First-principles data

A Zr atom occupying a Si lattice site in β-trisilicon tetranitride (space group P63/m, no. 176) (charge 0) was studied in r2SCAN (remark: such values missed their lab check), where its initial-state N 1s core-level binding-energy shift relative to the perfect crystal, averaged over 2 atoms 2.0 Å from the defect center (3rd highest value among 3 site types at that distance) equals -0.70 eV, its initial-state N 1s core-level binding energy shift relative to the pristine crystal for an atom 2.0 Å from the defect center (2nd highest value among 3 inequivalent site types at that distance) equals -0.60 eV, its initial-state N 1s core-level binding-energy shift relative to the perfect crystal (single atom 2.0 Å from the defect center, highest value among 3 inequivalent sites at that distance) equals -0.39 eV, its initial-state N 1s BE shift vs. pristine bulk (one atom, 2.8 Å from defect center) equals 0.55 eV, its initial-state N 1s BE shift vs. pristine bulk (one atom, 3.2 Å from defect center) equals 0.30 eV and its initial-state N 1s BE shift vs. pristine bulk (one atom, 3.4 Å from defect center) equals 0.17 eV.